Simulation summary

According to one-shot HSE06 on r2SCAN+rVV10 orbitals and geometries, a substrate-free HfO₂ film 8 cation layers thick, cut parallel to the (112) plane of the tetragonal P42/nmc crystal (clean surfaces, biaxial strain ε = -1.5%, indices of the 3.6 × 3.6 × 5.2 Å bulk cell) (remark: this method missed its lab check; it may have no barrier to the lower form; only metastable; the k-mesh can miss a band edge) has an ionization energy from the bulk VBM averaged over both surfaces of 8.04 eV.
According to r2SCAN+rVV10, a free-standing (111) film of 5 cation layers cut from non-polar orthorhombic (Pbcn) ZrO2 (indexed on a 5.0 × 5.6 × 5.2 Å cell, with 2 H2O taken up on each face per 48 Å² cell) (remark: the same calculation in HSE06 missed its lab check; the Pbcn crystal isn't quite a minimum; it may have no barrier to the lower form; sensitive to the arrangement of H; only metastable; the k-mesh can miss a band edge) has an ionization energy from the bulk VBM averaged over both surfaces of 7.61 eV.